Calculated properties

With r²SCAN, we obtain for the recoil ejection of Al from the surface of clean (110) surface of aluminum (Al kicked along the outward surface normal, bonded by 11 Al-Al bonds, 1.28 Å beneath the topmost atom, 0.90 nm² supercell, T = 0 K) an average Al-Al bond length to the surface before the kick of 2.81 Å, a q(Al) of the kicked atom (Bader partitioning, before recoil) of 0.15 e and a mean partial charge from Bader analysis on the aluminum attached to it before momentum transfer of -0.04 e.